formula	space group	method	result
tetragonal ScTi₂Ga₄	I4/mmm, #139	DFT (r2SCAN)	partial DOS of Sc 3d states at EF per eV and Sc atom 0.56; partial DOS of Ti 3d states at EF per eV and Ti atom 1.02; partial DOS of Ga 4s states at EF per eV and Ga atom 0.016; partial DOS of Ga 4p states at EF per eV and Ga atom 0.17
LaHfZn17	R3m	DFT (r2SCAN)	partial DOS of La 5d states at EF per eV and La atom 0.56; partial DOS of La 4f states at EF per eV and La atom 0.066; partial DOS of Hf 5d states at EF per eV and Hf atom 0.65; partial DOS of Zn 3d states at EF per eV and Zn atom 0.005
Co2MnIn	P4/mmm	DFT (r2SCAN)	partial DOS of Co 3d states at EF per eV and Co atom 0.75; partial DOS of Mn 3d states at EF per eV and Mn atom 0.40; partial DOS of In 5s states at EF per eV and In atom 0.006; partial DOS of In 5p states at EF per eV and In atom 0.16
rhombohedral BaSr₂Re₂O₉	R3̄m, #166	DFT (r2SCAN)	partial DOS of Ba 5d states at EF per eV and Ba atom 0.068; partial DOS of Sr 4d states at EF per eV and Sr atom 0.060; partial DOS of Re 5d states at EF per eV and Re atom 1.35; partial DOS of O 2p states at EF per eV and O atom 0.19
orthorhombic La₂Pd₅Sb₃	Cmc2₁, #36	DFT (r2SCAN)	partial DOS of La 5d states at EF per eV and La atom 0.42; partial DOS of La 4f states at EF per eV and La atom 0.059; partial DOS of Pd 4d states at EF per eV and Pd atom 0.28; partial DOS of Sb 5s states at EF per eV and Sb atom 0.027; partial DOS of Sb 5p states at EF per eV and Sb atom 0.41
CaPd4Ag8	I4/mmm	DFT (r2SCAN)	partial DOS of Ca 3d states at EF per eV and Ca atom 0.18; partial DOS of Pd 4d states at EF per eV and Pd atom 0.23; partial DOS of Ag 4d states at EF per eV and Ag atom 0.041
triclinic Fe₄Ni₇Cu	P1̄, #2	DFT (r2SCAN)	partial DOS of Fe 3d states at EF per eV and Fe atom 0.66; partial DOS of Ni 3d states at EF per eV and Ni atom 0.61; partial DOS of Cu 3d states at EF per eV and Cu atom 0.23
rhombohedral Sr₂Mg₂Ni₁₅	R3̄m, #166	DFT (r2SCAN)	partial DOS of Sr 4d states at EF per eV and Sr atom 0.20; partial DOS of Ni 3d states at EF per eV and Ni atom 1.05
Ba2Rh5Ga4	Fmmm	DFT (r2SCAN)	partial DOS of Ba 5d states at EF per eV and Ba atom 0.21; partial DOS of Rh 4d states at EF per eV and Rh atom 0.46; partial DOS of Ga 4s states at EF per eV and Ga atom 0.039; partial DOS of Ga 4p states at EF per eV and Ga atom 0.40
rhombohedral LaCo	R3̄m, #166	r2SCAN+rVV10	partial DOS of La 5d states at EF per eV and La atom 0.84; partial DOS of La 4f states at EF per eV and La atom 0.081; partial DOS of Co 3d states at EF per eV and Co atom 0.35
monoclinic Fe₂Ni₃Pt	C2/m, #12	DFT (r2SCAN)	partial DOS of Fe 3d states at EF per eV and Fe atom 0.51; partial DOS of Ni 3d states at EF per eV and Ni atom 0.79; partial DOS of Pt 5d states at EF per eV and Pt atom 0.25
monoclinic Y₂ScZrP₄	P2/m, #10	DFT (r2SCAN)	partial DOS of Y 4d states at EF per eV and Y atom 0.23; partial DOS of Sc 3d states at EF per eV and Sc atom 0.25; partial DOS of Zr 4d states at EF per eV and Zr atom 0.50; partial DOS of P 3p states at EF per eV and P atom 0.080
monoclinic Sc₅PTe₅	C2/m, #12	r2SCAN+rVV10	partial DOS of Sc 3d states at EF per eV and Sc atom 0.86; partial DOS of P 3p states at EF per eV and P atom 0.040; partial DOS of Te 5s states at EF per eV and Te atom 0.002; partial DOS of Te 5p states at EF per eV and Te atom 0.068
tetragonal Y₄ScMg₃	P4/mmm, #123	DFT (r2SCAN)	partial DOS of Y 4d states at EF per eV and Y atom 1.30; partial DOS of Sc 3d states at EF per eV and Sc atom 1.31
orthorhombic YPd₄P₂	Pnma, #62	DFT (r2SCAN)	partial DOS of Y 4d states at EF per eV and Y atom 0.36; partial DOS of Pd 4d states at EF per eV and Pd atom 0.23; partial DOS of P 3p states at EF per eV and P atom 0.32
VAlGe	Fdd2	DFT (r2SCAN)	partial DOS of V 3d states at EF per eV and V atom 0.66; partial DOS of Al 3p states at EF per eV and Al atom 0.069; partial DOS of Ge 4s states at EF per eV and Ge atom 0.011; partial DOS of Ge 4p states at EF per eV and Ge atom 0.078